Calculated properties

Crystal; Space group; System; Functional; Remark; Substitution energy E_sub [eV]
cubic InSn intermetallic; Pm3̄m, cubic; aluminum dopant on an indium site, 1 out of 16; DFT-PBEsol; doubtful; 0.29
tetragonal K₂SbNbO₆; P4/mmm, tetragonal; tungsten dopant on a niobium site, 1 out of 4; DFT-PBEsol; doubtful; 1.60
La3AlC; Pm-3m; Sb substituting for Al, 1 in 8; DFT-r2SCAN; doubtful: it includes the strain energy of another functional's geometry; -2.57
orthorhombic GaAl₂P₃ (gallium aluminum phosphide); C222, orthorhombic; germanium dopant on an aluminum site (site 1 of 3), 1 out of 8; PET-MAD-S 1.6 (machine-learned potential); -; 1.54
monoclinic W₂Mo₂S₅Se₃; Cm, monoclinic; indium dopant on a molybdenum site (next to 5 S and 1 Se), 1 out of 4; PBE+D3(BJ); -; 5.11
calcite-type GaBO₃; -; silicon dopant on a boron site, 1 out of 8; SevenNet-l3i5 (machine-learned potential); -; 1.44
hexagonal TaSnS₂ (tantalum tin sulfide); P6₃/mmc, hexagonal; iodine dopant on a sulfur site, 1 out of 16; optB88-vdW; doubtful: it includes the strain energy of another functional's geometry; 1.66
monoclinic Pb₃Sn₂S₅ (lead tin sulfide); C2/m, monoclinic; antimony dopant on a sulfur site (site 1 of 3), 1 out of 15; DFT (LDA); doubtful: it includes the strain energy of another functional's geometry; 1.48
orthorhombic CdHg₄Te₅ (cadmium mercury telluride); F222, orthorhombic; copper dopant on a mercury site (site 1 of 2), 1 out of 12; DFT-r2SCAN; -; 0.53
zinc-blende CdS; -; nitrogen dopant on a sulfur site, 1 out of 16; PET-OMAD-S (machine-learned potential); -; 3.30
Zr4Co7Ge6; Im-3m; Ta substituting for Zr, 1 in 8; SCAN; doubtful: it includes the strain energy of another functional's geometry; 1.67
trigonal Ni₂In₃ intermetallic; P3̄m1, trigonal; gallium dopant on an indium site (6-fold site), 1 out of 18; DFT-r2SCAN; doubtful: it includes the strain energy of another functional's geometry; -0.25
trigonal TaVC (tantalum vanadium carbide); P3m1, trigonal; oxygen dopant on a carbon site, 1 out of 9; DFT-PBE; -; -1.91
rhombohedral Au₂In₃Sb (gold indium antimonide); R3m, rhombohedral; cadmium dopant on an indium site (site 1 of 3), 1 out of 12; SevenNet-l3i5 (machine-learned potential); -; -0.04
orthorhombic MnPd₂ intermetallic; Pnma, orthorhombic; cobalt dopant on a manganese site, 1 out of 8; WC; doubtful: it includes the strain energy of another functional's geometry; 1.26
AlN (aluminum nitride); -; tin dopant on an aluminum site, 1 out of 24; DFT (LDA); -; 5.69